First-principles data

S5 Se3 Zn8 (space group P3m1) | PBE+D3(BJ) | hole mass (harmonic mean over directions): 0.408 m_e
InAlO3 (space group P63/mmc), at 4.5 GPa | PBE+D3 | hole mass (harmonic mean over directions): 1.436 m_e
H4 Li2 Pd1 (space group I4/mmm) | LDA | hole mass (harmonic mean over directions): 1.109 m_e
In3 S1 Se2, 2D slab | PBE (remark: doubtful) | hole mass (harmonic mean over directions): 3.700 m_e
YAl3O6 (space group R3), +2.4% uniaxial strain along [0001], other dimensions held | PBEsol (remark: doubtful) | hole mass (harmonic mean over directions): 2.166 m_e
ScLuAl2O6 (space group P21/c) | r2SCAN | hole mass (harmonic mean over directions): 1.285 m_e
Ge1 O8 Pb2 Si1 (space group I-4) | r2SCAN (remark: doubtful) | hole mass (harmonic mean over directions): 2.475 m_e
As1 O8 P1 Pb3 (space group R3m) | LDA (remark: doubtful) | hole mass (harmonic mean over directions): 1.597 m_e
Al2 As7 B3 Ga2 (space group I-4m2), uniaxially strained by +2.4% along [100] | PBEsol | hole mass (harmonic mean over directions): 0.195 m_e | energy relative to the unstrained cell: 4.848 meV/atom | uniaxial stress, positive in tension: 3.428 GPa
Ge2 Si3 (space group R3m), ε_biax = +3% in the (0001) plane | GFN1-xTB (tight binding) (remark: doubtful: the gap is so narrow that the bands may be inverted) | hole mass (harmonic mean over directions): 0.307 m_e
Se2 Sn1 Zn1, 2D slab | PBEsol | hole mass (harmonic mean over directions): 0.769 m_e
Hf1 S4 Ti1, 2D slab | PBEsol | hole mass (harmonic mean over directions): 0.174 m_e | mean in-plane Young's modulus of the sheet: 80.41 N/m
SiCO4 (space group C2221), at 10 GPa | PBE | hole mass (harmonic mean over directions): 1.791 m_e
cubic RbPbBr3 (space group Pm-3m) | r2SCAN | hole mass (harmonic mean over directions): 0.170 m_e | shear modulus (Hill average): 8.81 GPa | Young's modulus (Hill average): 23.30 GPa | elastic constant C11: 52.56 GPa | elastic constant C12: 6.53 GPa
GaSc2BN4 (space group P3m1) | PBE | hole mass (harmonic mean over directions): 0.629 m_e
H2 Mg2 O5 Si1 (space group Imm2) | PBEsol | hole mass (harmonic mean over directions): 5.138 m_e
Al1 Ga3 N4 (space group Pm), ε_biax = -2% in the (001) plane | RPBE | hole mass (harmonic mean over directions): 0.575 m_e
potassium dichloroargentate (KAgCl2) (space group P-3m1), using the RbAgCl2 cell parameters | r2SCAN | hole mass (harmonic mean over directions): 1.759 m_e
W3MoS8 (space group P-6m2), +1.2% biaxial strain in the (0001) plane | PBE+D3(BJ) | hole mass (harmonic mean over directions): 0.629 m_e | energy relative to the unstrained cell: 4.326 meV/atom | mean in-plane stress, positive in tension: 3.427 GPa
As1 Ca1 I1 Sr1 (space group Pmm2) | PBEsol | hole mass (harmonic mean over directions): 0.848 m_e
Cs1 F6 Ti1 Tl1 (space group P3m1), uniaxially strained by -3% along [11-20] | LDA (remark: doubtful) | hole mass (harmonic mean over directions): 2.529 m_e
titanium orthosilicate (TiSiO4) (space group Cmmm) | PBEsol+U | hole mass (harmonic mean over directions): 1.791 m_e
C4 Si1 Ti3 (space group P-43m), using the Sn3SiC4 cell parameters | r2SCAN | hole mass (harmonic mean over directions): 1.552 m_e
Al1 In1 N3 Sc1 (space group Cm), ε_biax = -3.6% in the (001) plane | PBEsol (remark: doubtful) | hole mass (harmonic mean over directions): 0.818 m_e
Al5 As6 Ga2 In1 Sb2 (space group Pm) | PBE | hole mass (harmonic mean over directions): 0.292 m_e
Li5PO (space group F-43m) | PBEsol | hole mass (harmonic mean over directions): 0.332 m_e
Ga4 S2 Se1 Te1 (space group P3m1), ε_biax = +1.6% in the (0001) plane | vdW-DF2 (remark: doubtful: the gap is so narrow that the bands may be inverted) | hole mass (harmonic mean over directions): 0.181 m_e
F2 Hf1 N2 Zr1 (space group P-4m2) | PBE | hole mass (harmonic mean over directions): 1.550 m_e
Mn1 S2 Zn1 (space group Cm) | PBEsol (remark: doubtful) | hole mass (harmonic mean over directions): 0.785 m_e
Si5 Sn1 (space group Cmc2_1) | PBE (remark: doubtful: the gap is so narrow that the bands may be inverted) | hole mass (harmonic mean over directions): 0.287 m_e
thortveitite-type lutetium pyrosilicate, (010) plane strained biaxially by +2%, remaining dimensions unchanged | PBEsol (remark: doubtful) | hole mass (harmonic mean over directions): 2.148 m_e
Cr2O3 (space group R-3c) | r2SCAN (remark: doubtful) | hole mass (harmonic mean over directions): 3.334 m_e